| Compound | Symmetry | System | Functional | Result | lab value |
|---|---|---|---|---|---|
| ordered Hf0.5Zr0.5SnS3Se | P3m1 | 1 + 1 superlattice | PBE+D3(BJ) | D_calc 5.166 g/cm³; average nearest-neighbour interatomic distance 2.586 angstrom; lattice parameter along the a axis 3.671 angstrom; lattice constant c 23.61 angstrom; Zr–neighbour distance averaged over the 6 closest atoms 2.618 angstrom; Hf–neighbour distance averaged over the 6 closest atoms 2.604 angstrom | - |
| In2AgCuS4 | P-4m2 | 2 + 2 superlattice | PBEsol | D_calc 4.946 g/cm³; average nearest-neighbour interatomic distance 2.409 angstrom; lattice parameter along the a axis 3.946 angstrom; lattice constant c 22.82 angstrom; Cu–neighbour distance averaged over the 4 closest atoms 2.292 angstrom; Ag–neighbour distance averaged over the 4 closest atoms 2.497 angstrom | - |
| InScO3 | P3m1 | 1 + 1 superlattice | PBEsol | D_calc 5.892 g/cm³; average nearest-neighbour interatomic distance 2.115 angstrom; lattice parameter along the a axis 3.371 angstrom; lattice constant c 5.950 angstrom; Sc–neighbour distance averaged over the 7 closest atoms 2.240 angstrom; In–neighbour distance averaged over the 7 closest atoms 2.298 angstrom | - |
| Al2Ru4NbTi | P4/mmm | 1 + 1 superlattice | PBE | D_calc 8.577 g/cm³; average nearest-neighbour interatomic distance 2.646 angstrom; lattice parameter along the a axis 3.089 angstrom; lattice constant c 12.16 angstrom; Nb–neighbour distance averaged over the 8 closest atoms 2.682 angstrom; Ti–neighbour distance averaged over the 8 closest atoms 2.666 angstrom | - |
| alpha-cesium lead chloride | - | - | PBEsol | D_calc 4.192 g/cm³; average nearest-neighbour interatomic distance 3.039 angstrom; lattice parameter along the a axis 5.613 angstrom; Pb–neighbour distance averaged over the 6 closest atoms 2.807 angstrom | density 4.168 g/cm³ (cubic perovskite, 323 K, X-ray), a = 5.605 Å (perovskite, high-temperature form, above 47 C) |
| Ti2MoWC2 | P3m1 | 2 + 2 superlattice | PBEsol | D_calc 8.985 g/cm³; average nearest-neighbour interatomic distance 2.103 angstrom; lattice parameter along the a axis 2.985 angstrom; lattice constant c 19.14 angstrom; Mo–neighbour distance averaged over the 3 closest atoms 2.108 angstrom; W–neighbour distance averaged over the 3 closest atoms 2.117 angstrom | - |
| ordered ScTa0.5Nb0.5O4 | P-1 | 2 + 2 superlattice | LDA | D_calc 6.110 g/cm³; lattice parameter along the a axis 4.758 angstrom; b 5.593 angstrom; lattice constant c 10.05 angstrom; Ta–neighbour distance averaged over the 6 closest atoms 1.982 angstrom; Nb–neighbour distance averaged over the 6 closest atoms 1.982 angstrom | - |
| InGa3As2SbP | Pm | 2 + 2 superlattice | PBEsol | D_calc 5.253 g/cm³; average nearest-neighbour interatomic distance 2.466 angstrom; lattice parameter along the a axis 7.131 angstrom; b 4.104 angstrom; lattice constant c 13.54 angstrom; lattice parameter β (conventional cell) 90.15 ° | - |
| IrRu | P4/mmm | 3 + 3 superlattice | PBE | D_calc 17.20 g/cm³; average nearest-neighbour interatomic distance 2.703 angstrom; lattice parameter along the a axis 2.714 angstrom; lattice constant c 11.53 angstrom; Ir–neighbour distance averaged over the 12 closest atoms 2.726 angstrom; Ru–neighbour distance averaged over the 12 closest atoms 2.705 angstrom | - |
| ordered Hf0.5Ti0.5TaN2 | P2/m | - | r2SCAN | D_calc 12.60 g/cm³; average nearest-neighbour interatomic distance 2.183 angstrom; lattice parameter along the a axis 5.365 angstrom; b 3.100 angstrom; lattice constant c 5.412 angstrom; lattice parameter β (conventional cell) 109.4 ° | - |
| ordered Mg0.5Zn0.5Te | P3m1 | - | PBEsol | D_calc 4.696 g/cm³; average nearest-neighbour interatomic distance 2.667 angstrom; lattice parameter along the a axis 4.393 angstrom; lattice constant c 7.296 angstrom; Mg–neighbour distance averaged over the 4 closest atoms 2.755 angstrom | - |
| CdMnCu2K2S4 | P-4m2 | 2 + 2 superlattice | PBEsol | D_calc 4.035 g/cm³; average nearest-neighbour interatomic distance 2.631 angstrom; lattice parameter along the a axis 3.943 angstrom; lattice constant c 26.52 angstrom; Mn–neighbour distance averaged over the 4 closest atoms 2.397 angstrom; Cd–neighbour distance averaged over the 4 closest atoms 2.509 angstrom | - |